Simulation summary

r2SCAN meta-GGA run on Ni4Pd3Pt2 in C2/m, monoclinic finished: mean Bader charge on nickel atoms = 0.37 e, mean Bader charge on palladium atoms = -0.15 e, mean Bader charge on platinum atoms = -0.52 e